Computed values

## hexagonal La2O3 (P-3m1), F_O–Ge_La pair, charge -1, spin 1/2, on the O site with 4 La at a mean 2.39 Å, about C1 symmetry, nucleus: La with 7 O at 2.34 to 3.10 Å, 3.72 Å from the atom with the most spin
hybrid DFT (HSE06) results
remark: this charge is never the stable one; the isotropic part lacks core polarization
¹³⁹La A-tensor principal component (smallest in magnitude): 6.45 MHz
intermediate-magnitude principal value of the ¹³⁹La hyperfine tensor: 6.82 MHz
largest-magnitude principal value of the HFC tensor A(¹³⁹La): 16.0 MHz

## sapphire (Al2O3), La_Al–O_i pair, charge +2, spin 1, about C1 symmetry, nucleus: La with 11 O at 2.11 to 3.06 Å, part of the defect, 4.18 Å from the atom with the most spin
hybrid DFT (HSE06) results
remark: the isotropic part lacks core polarization
¹³⁹La A-tensor principal component (smallest in magnitude): -6.49 MHz
intermediate-magnitude principal value of the ¹³⁹La hyperfine tensor: -7.08 MHz
largest-magnitude principal value of the HFC tensor A(¹³⁹La): 45.3 MHz